- Lu2O (P-3m1, trigonal): r²SCAN+rVV10 density of states within about 0.2 eV of the Fermi energy 0.920 states/eV per atom, average Fermi velocity 3.293 10⁵ m/s
- CuNi2Se6 (C2/m, monoclinic), under uniaxial strain of -1% in the [010] direction: PBEsol density of states within about 0.2 eV of the Fermi energy 0.531 states/eV per atom, energy difference ΔE with respect to the unstrained lattice 0.591 meV per atom, σ_uniaxial (tensile > 0) -1.191 GPa
- Ag4NiIn3 (P2/m): PBEsol density of states within about 0.2 eV of the Fermi energy 0.325 states/eV per atom
- β1-Cu3Al (Fm-3m), +0.75% biaxial strain in the (110) plane: r2SCAN density of states within about 0.2 eV of the Fermi energy 0.256 states/eV per atom, average Fermi velocity 12.26 10⁵ m/s, energy difference ΔE with respect to the unstrained lattice 1.131 meV per atom, average in-plane normal stress (+ tensile, − compressive) 2.254 GPa
- InGaSe2Te (Cm): LDA density of states within about 0.2 eV of the Fermi energy 0.148 states/eV per atom
- Ga2AuPt4La (R-3m, rhombohedral): r2SCAN density of states within about 0.2 eV of the Fermi energy 0.430 states/eV per atom
- Y2C electride, -0.75% (10-10) biaxial strain: WC density of states within about 0.2 eV of the Fermi energy 0.938 states/eV per atom, average Fermi velocity 2.152 10⁵ m/s
- CoNiScGe (F-43m, cubic), at 15 GPa: MS-B86bl density of states within about 0.2 eV of the Fermi energy 0.855 states/eV per atom, average Fermi velocity 2.865 10⁵ m/s
- Pt2NbCd (P4/mmm, tetragonal), in the MgNbPt2 lattice: LDA density of states within about 0.2 eV of the Fermi energy 0.455 states/eV per atom
- Zr2Ir3CuSi4 (P-4m2), +3% biaxial strain in the (001) plane, other dimensions held: PBEsol density of states within about 0.2 eV of the Fermi energy 0.480 states/eV per atom, energy difference ΔE with respect to the unstrained lattice 32.08 meV per atom, average in-plane normal stress (+ tensile, − compressive) 10.42 GPa
- Sn2Os (I4/mcm, tetragonal): r2SCAN density of states within about 0.2 eV of the Fermi energy 0.719 states/eV per atom
- PtRh4Si2 (R-3m, rhombohedral): PBEsol density of states within about 0.2 eV of the Fermi energy 0.598 states/eV per atom, Hill shear modulus 42.73 GPa, E_Hill 120.6 GPa, C11 309.9 GPa, C12 265.8 GPa, C13 180.2 GPa
- Al4NiAgRu2 (P4mm, tetragonal): BLYP+SOC density of states within about 0.2 eV of the Fermi energy 0.455 states/eV per atom
- SnY3Mg2 (P-3m1, trigonal): r2SCAN density of states within about 0.2 eV of the Fermi energy 0.610 states/eV per atom, Hill shear modulus 30.47 GPa, E_Hill 76.81 GPa, C11 111.9 GPa, C12 32.93 GPa, C13 17.82 GPa
- Bi2Hf5N3 (R-3m, rhombohedral), in the Hf5In2N3 lattice: vdW-DF2 density of states within about 0.2 eV of the Fermi energy 0.479 states/eV per atom
- Y2PN2 (I4/mmm, tetragonal): HSE06 density of states within about 0.2 eV of the Fermi energy 0.356 states/eV per atom
- GaCuPtSc (F-43m, cubic): OFR2 density of states within about 0.2 eV of the Fermi energy 0.462 states/eV per atom, average Fermi velocity 5.795 10⁵ m/s
- Co3N (P6322), -1.5% biaxial strain in the (11-20) plane: r2SCAN density of states within about 0.2 eV of the Fermi energy 0.917 states/eV per atom, electron spin polarization in an energy window around EF -64.31 %, maximum spin magnetic moment on a single atom 1.294 μB
- GaPtLaN (P4/nmm, tetragonal), under uniaxial strain of +1.2% in the [100] direction: WC density of states within about 0.2 eV of the Fermi energy 0.334 states/eV per atom
- Mo4V5 (P-3m1, trigonal), in the Nb5Mo4 lattice: HISS density of states within about 0.2 eV of the Fermi energy 0.848 states/eV per atom
- AuPt2Te6 (P-31m, trigonal): LDA (VWN) density of states within about 0.2 eV of the Fermi energy 0.494 states/eV per atom
- Bi2CaHg2Na2 (R-3m, rhombohedral): HISS density of states within about 0.2 eV of the Fermi energy 0.283 states/eV per atom
- Cd3Au4Hf2 (P-3m1, trigonal): LAK density of states within about 0.2 eV of the Fermi energy 0.395 states/eV per atom
- D019 GaFe3, -1.5% (0001) biaxial strain: PBEsol density of states within about 0.2 eV of the Fermi energy 0.813 states/eV per atom, electron spin polarization in an energy window around EF 16.10 %, maximum spin magnetic moment on a single atom 2.098 μB, E_MCA (positive: easy axis, negative: easy plane) -0.132 meV per atom, MCA energy density (+ easy axis, − easy plane) -1.866 MJ/m³, orbital moment of the most magnetic element 0.050 μB [measured: unstrained GaFe3 (Fm-3m): ordered moment = 2.18 μB (for Fe, 298 K, site D)]